Co₃PdSi₄ in No. 146, neutral Pd on the Si site (next to 6 Co, 1 Pd and 6 Si), 32 atoms per supercell; PBEsol; average outward relaxation of the first-neighbor shell around the defect: 0.044 Å; maximum host-atom displacement: 0.204 Å
Li₂MnCoAs₂ (001) in No. 115, 6.2 Å thin film; PBE (remark: doubtful); E_vac − EF: 2.94 eV
RbYCdAs₂ (010) in No. 36, 7.5 Å thin film; PBE+rVV10L; ionisation energy: 3.44 eV
MgZn2O3 in Cm, Ga substituting for Zn (site 2 of 4), 1 in 12; PBE+D3(BJ) (remark: doubtful: it includes the strain energy of another functional's geometry); energy of substitution: -0.07 eV
NbWS2Se2 in Cm, sheet, 2 layers; PBE+D3(BJ) (remark: doubtful); E_vac − EF: 5.37 eV
SnPb₃Ge₄ in No. 38; PET-MAD-S 1.6 (machine-learned potential); formation energy per atom: 0.18 eV per atom
ordered Sn₀.₅Ge₀.₅O₂ (100) in No. 65, 12.9 Å thin film; PBE+D3; conduction band minimum below the vacuum level: 7.09 eV
nickel monosilicide (010) in No. 59, 11.4 Å thin film; r2SCAN+rVV10 (remark: doubtful: it includes the strain energy of another functional's geometry); specific surface energy: 2.06 J/m^2
pyrite-type SnO2 in Pa-3, (001) surface, 7.8 Å film; PBEsol; ionisation energy: 7.29 eV [experiment: SnO2 (P42/mnm): ionisation energy 8.6 eV]
In₂AlAs₃ in No. 119; PBE (remark: doubtful: the gap is so narrow that the bands may be crossed or inverted); calculated band gap Eg: 0.10 eV
CdHg₃I₃Br₅ in No. 25; HSE06@PBE; calculated width of the largest electronic gap close to EF: 2.169 eV; calculated gap between the highest occupied and lowest unoccupied levels: 2.169 eV
ordered Ge₀.₄Si₀.₆ in No. 12, P-on-Si substitution (next to 4 Ge), 1/18 substitution; LDA (remark: doubtful); energy of substitution: 0.34 eV
GeSb2Se4 in R3m, In substituting for Ge, 14.3% In; rVV10; unit-cell parameter a: 4.094 Å; lattice parameter c: 39.53 Å; average of the 3 shortest interatomic distances from the doping site: 2.796 Å; change in cell volume per atom: 0.368 %
CoFe (010) in No. 65, 10.1 Å thin film; PBE; E_vac − EF: 4.87 eV
Fe₂NiO₃ in No. 139; PBE; DOS within ~0.2 eV of EF: 0.807 states/eV per atom; spin polarisation of the electronic states near the Fermi level: -43.69 %; highest spin moment of any atom: 3.393 μB
SnGe₂Sb₆S₃Te₉ in No. 8; PET-OMat-S (machine-learned potential) (remark: doubtful: it includes the strain energy of another functional's geometry); excess enthalpy over a mechanical mixture of R3m GeSb₂STe₃ and R3m SnSb₂STe₃: -0.492 meV/atom
HfTiO4 in Pmc21, neutral Hf vacancy, 24-atom cell; PBEsol; average outward relaxation of the first-neighbor shell around the defect: -0.254 Å; maximum host-atom displacement: 1.766 Å
orthorhombic ZnSiN2 in Pna21, (100) surface, 5.3 Å film; PBE+D3(BJ); conduction band minimum below the vacuum level: 3.02 eV
MoSeTe in No. 8, 2D form, 1 ML; r2SCAN+rVV10; average nearest-neighbor distance: 2.601 Å; z_max − z_min of the atomic positions: 3.460 Å; unit-cell parameter a: 3.424 Å
C15 CaAl2 in Fd-3m, Zr substituting for Ca, 12.5% Zr; r2SCAN; unit-cell parameter a: 7.904 Å; average of the 16 shortest interatomic distances from the doping site: 3.261 Å; change in cell volume per atom: -2.829 %
NiClI in No. 160, 2D form, 1 ML; PBE+D3(BJ); highest spin moment of any atom: 1.329 μB
rock-salt zinc oxide (001) in No. 225, 10.7 Å thin film; MACE-MPA-0 (machine-learned potential); specific surface energy: 0.67 J/m^2
MgHgIn₄S₈ in No. 216, Au-on-Hg substitution, 1/4 substitution; r2SCAN; energy of substitution: 1.44 eV
Cd₆Hg₂SeSTe₆ in No. 160; PET-MAD-S 1.6 (machine-learned potential); Debye temperature from elastic constants: 153.1 K
InGa₃AlAs₅ (010) in No. 8, 6.2 Å thin film; PBE; conduction band minimum below the vacuum level: 4.64 eV
Sn₃CGe₂ in No. 156, neutral Sn vacancy (next to 1 C), 24 atoms per supercell; PBEsol; DOS within ~0.4 eV of EF: 0.329 states/eV per atom
Lu in P63/mmc, (0001) surface, 5.5 Å film; r2SCAN; DOS within ~0.2 eV of EF: 2.444 states/eV per atom
TaTiRu₂ (110) in No. 123, 4.3 Å thin film; PBEsol (remark: doubtful); DOS within ~0.2 eV of EF: 0.796 states/eV per atom
Si₂C₃ in No. 119, F-on-C substitution (site 4 of 4), 1/30 substitution; PBE+D3(BJ); calculated width of the largest electronic gap close to EF: 1.457 eV; calculated gap between the highest occupied and lowest unoccupied levels: 0.000 eV
nickel diantimonide in No. 58, Bi-on-Sb substitution, 1/16 substitution; MS2 (remark: doubtful: it includes the strain energy of another functional's geometry); energy of substitution: 0.40 eV
PbCdSSe (11-20) in No. 156, 6.1 Å thin film; rVV10; ionisation energy: 4.99 eV
HfZrNbN₃ (11-20) in No. 156, 9.6 Å thin film; PBE; E_vac − EF: 3.21 eV